Computed values

* anatase TiO2(001) hydroxylated to 4.7 terminal OH groups/nm², surface Ti atom (bonded to 6 O; 1.4 Å below the adsorbate-free surface's top heavy atom) beside the adsorbed product of the step O-H* + Ti(OEt)4 → O-Ti(OEt)3* + EtOH, adsorbed at an areal density of 0.78/nm²: PBEsol ΔSCF on r2SCAN+rVV10 geometries (remark: its lab check passed, but had no case like this; the real surface's full reconstruction is left out; the product may have lower forms; less sure for a transition metal in a compound) core-level Ti 2p3/2 binding-energy shift (relative to the substrate's own line) -0.35 eV